{"formula": "antipolar orthorhombic Pbca HfO2 with cation fractions of 3.12% magnesium and 6.25% tantalum", "case": "zero stress, one Hf29Ta2MgO64 special quasirandom structure (SQS)", "xc": "DFT-PBEsol", "remark": "not checked against measurements", "energy relative to the polar Pca21 phase [meV per formula unit]": -16.0}
{"formula": "monoclinic (P21/c) HfO2 with Sr on 3.12% of the cation sites and Nb on 6.25% of the cation sites", "case": "stress-free, one quasi-random Hf29Nb2SrO64 cell", "xc": "DFT-PBEsol", "remark": "not checked against measurements", "energy relative to the polar Pca21 phase [meV per formula unit]": -53.9}
{"formula": "Si-doped antipolar orthorhombic Pbca Hf0.75Zr0.25O2 with 6.25% of the cation sites occupied by Si", "case": "zero stress, one Hf23Zr7Si2O64 special quasirandom structure (SQS)", "xc": "DFT (LDA)", "remark": "not checked against measurements", "energy relative to the polar Pca21 phase [meV per formula unit]": 7.5}
{"formula": "antipolar orthorhombic Pbca HfO2 with cation fractions of 3.12% yttrium and 3.12% vanadium", "case": "zero stress, one Hf30YVO64 special quasirandom structure (SQS)", "xc": "r2SCAN+rVV10", "remark": "not checked against measurements", "energy relative to the polar Pca21 phase [meV per formula unit]": -15.2}
{"formula": "tetragonal (P42/nmc) HfO2 with Mg on 6.25% of the cation sites and Mo on 6.25% of the cation sites", "case": "stress-free, one quasi-random Hf28Mg2Mo2O64 cell", "xc": "DFT (r2SCAN)", "remark": "the same calculation in r2SCAN+rVV10 missed its lab check; the tetragonal cell is distorted, and is tetragonal only on average", "energy relative to the polar Pca21 phase [meV per formula unit]": 25.2}
{"formula": "t-phase Hf0.5Zr0.5O2 (space group P42/nmc) with 9.38 cation% Y and 9.38 cation% V", "case": "zero stress, one Hf13Zr13Y3V3O64 special quasirandom structure (SQS)", "xc": "DFT (LDA)", "remark": "the same calculation in r2SCAN+rVV10 missed its lab check; the polar phase is strongly distorted", "energy relative to the polar Pca21 phase [meV per formula unit]": -34.6}
{"formula": "tetragonal (P42/nmc) HfO2 with Tb on 6.25% of the cation sites and compensating vacancies on 1.56% of the O sites", "case": "stress-free, one quasi-random Hf30Tb2O63 cell", "xc": "DFT (LDA)", "remark": "the same calculation in r2SCAN+rVV10 missed its lab check", "energy relative to the polar Pca21 phase [meV per formula unit]": 25.0}
{"formula": "monoclinic (P21/c) ZrO2 with Gd on 12.5% of cation sites and F on 6.25% of anion sites", "case": "zero stress, one Zr28Gd4O60F4 special quasirandom structure (SQS)", "xc": "DFT (LDA)", "remark": "not checked against measurements", "energy relative to the polar Pca21 phase [meV per formula unit]": -26.9}
{"formula": "antipolar orthorhombic Hf0.5Zr0.5O2 (Pbca) with 6.25% of the cations replaced by Y and 3.12% of the anions by H", "case": "zero stress, one Hf15Zr15Y2O62H2 special quasirandom structure (SQS)", "xc": "DFT (r2SCAN)", "remark": "not checked against measurements", "energy relative to the polar Pca21 phase [meV per formula unit]": -9.1}
{"formula": "K-doped monoclinic Hf0.5Zr0.5O2 (P21/c) with K on 6.25% of cation sites and charge-compensating vacancies on 4.69% of O sites", "case": "zero stress, one Hf15Zr15K2O61 special quasirandom structure (SQS)", "xc": "HSE06 on r2SCAN+rVV10 geometries", "remark": "not checked against measurements; a more distorted form of the stress-free polar phase is lower", "energy relative to the polar Pca21 phase [meV per formula unit]": -52.9}
{"formula": "Tm-substituted Pbca ZrO2 (antipolar orthorhombic), Tm/(all cations) = 12.5%, compensating O vacancy site fraction = 3.12%", "case": "zero stress, one Zr28Tm4O62 special quasirandom structure (SQS)", "xc": "DFT (r2SCAN)", "remark": "not checked against measurements", "energy relative to the polar Pca21 phase [meV per formula unit]": -8.8}
{"formula": "antipolar orthorhombic Pbca ZrO2 with cation fractions of 3.12% barium and 6.25% niobium", "case": "zero stress, one Zr29Nb2BaO64 special quasirandom structure (SQS)", "xc": "r2SCAN+rVV10", "remark": "not checked against measurements", "energy relative to the polar Pca21 phase [meV per formula unit]": -15.5}
{"formula": "tetragonal (P42/nmc) HfO2 with Se on 3.12% of the anion sites", "case": "stress-free, Hf32O62Se2 cell", "xc": "DFT (LDA)", "remark": "the same calculation in r2SCAN+rVV10 missed its lab check; the tetragonal cell is distorted, and is tetragonal only on average", "energy relative to the polar Pca21 phase [meV per formula unit]": 44.2}
{"formula": "P21/c ZrO2 with 6.25% of the cations replaced by Sr and 6.25% by W", "case": "zero stress, one Zr28Sr2W2O64 special quasirandom structure (SQS)", "xc": "DFT (LDA)", "remark": "not checked against measurements", "energy relative to the polar Pca21 phase [meV per formula unit]": -21.5}
{"formula": "monoclinic (P21/c) HfO2 with Sr on 3.12% of the cation sites, compensating vacancies on 1.56% of the O sites and uncompensated vacancies on 1.56% of the O sites", "case": "stress-free, one quasi-random Hf31SrO62 cell", "xc": "DFT-PBEsol", "remark": "not checked against measurements", "energy relative to the polar Pca21 phase [meV per formula unit]": -42.3}
{"formula": "Eu-doped monoclinic HfO2 (P21/c) with Eu on 6.25% of cation sites and charge-compensating vacancies on 1.56% of O sites", "case": "zero stress, one Hf30Eu2O63 special quasirandom structure (SQS)", "xc": "r2SCAN+rVV10", "remark": "not checked against measurements", "energy relative to the polar Pca21 phase [meV per formula unit]": -27.7}